{"formula": "Ag₂Zn₂AlGaTe₆", "sg": "P1, triclinic", "xc": "BEEF-vdW", "energy of formation [eV per atom]": -0.4}